DFT results

According to r²SCAN+rVV10 with HSE06 band edges, Fdd2 Ba3P4(110) on C2/m GaTe(20-1) has a VBO (Ba3P4 − GaTe) of 1.00 eV and a CBO (Ba3P4 − GaTe) of 0.42 eV.